Formula & Space group & Case & Method & Remark & Result & lab value \\
\hline
EuIrGe$_2$ & Cmcm & - & r2SCAN & - & formation energy -0.73 eV/atom & - \\
KAcF$_4$ & P$\bar{6}$ & - & GW (G0W0 from r²SCAN) & - & computed band gap 10.70 eV & - \\
Cs$_7$Fe$_2$F$_{11}$ & I4/mmm & - & r²SCAN+U & - & magnetic moment 0.00 μB/atom & - \\
AgZrCl7 & C2/m & - & r²SCAN+rVV10 & - & density 3.18 g/cm³; energy above competing phases 63 meV/atom; cohesive energy 3.39 eV/atom & - \\
RbBiSe$_2$ & R$\bar{3}$m & - & DD-r²SCANH with spin-orbit coupling & - & computed band gap 1.39 eV & - \\
Zr$_3$BSb & Pm$\bar{3}$m & - & PBE & - & magnetic moment 0.00 μB/atom & - \\
InVO$_3$ & Cc & - & r²SCAN+U & - & formation energy -2.18 eV/atom & - \\
WOBr4 & I4 & gap: HSE06, wavelength: 589, thickness: 500 & r²SCAN+rVV10 with independent particles and HSE06's gap, at 589 nm & - & refractive index at 589 nm 3.56; birefringence at 589 nm 1.301 & - \\
CdFeS2 & P-4m2 & - & r2SCAN & - & density 4.32 g/cm³; energy above competing phases 66 meV/atom; cohesive energy 3.52 eV/atom & - \\
MnFeO4 & I-4 & - & r²SCAN+U & - & volume 17.3 Å³/atom & - \\
Li$_3$AuS$_2$ & P4$_2$/mcm & gap: HSE06, wavelength: 1550, thickness: 500 & r²SCAN with independent particles and HSE06's gap, where absorption reaches 1 per μm & by direct transitions alone, 0.61 eV above the indirect gap & photon energy at which absorption reaches 1 per μm 3.34 eV & - \\
TlTaS$_3$ & R$\bar{3}$ & - & r²SCAN+rVV10 & - & density 6.25 g/cm³; cohesive energy 4.88 eV/atom & - \\
GaAl2CrO6 & Cm & - & r²SCAN+U & - & density 4.54 g/cm³ & - \\
Rb$_3$AcF$_6$ & P2$_1$/c & - & r2SCAN & - & volume 23.0 Å³/atom & - \\
Ac2IrBi & Fm-3m & treated as non-magnetic & r2SCAN & - & formation energy -0.55 eV/atom & - \\
HgO & P42/ncm & gap: HSE06, wavelength: 589, thickness: 500 & an independent-particle absorption spectrum (r²SCAN, shifted to HSE06's gap) & - & computed height of the onset of absorption above the band gap 0.99 eV; spread of the onset of absorption between polarisations 0.49 eV; absorption coefficient at 589 nm 0.00 per μm; limiting solar efficiency of a film 500 nm thick 3.9 %; refractive index at 589 nm 2.37; birefringence at 589 nm 0.050 & HgO (montroydite, Pnma): refractive index 2.5 (at 589 nm), size of the birefringence 0.28 (at 671 nm, greatest minus least index, Li light) \\